Formula & Space group & Theory & Remark & Energy of mixing ΔE$_{mix}$ (reference states: ZrPtGa and ZrPtZn, both in space group P$\bar{6}$2m) [meV/atom] \\
\hline
Zr3Pt3ZnGa2 & Amm2 & PET-MAD-S 1.6 (machine-learned potential) & doubtful: the cell and its end members may not have kept one structure & -3.454 \\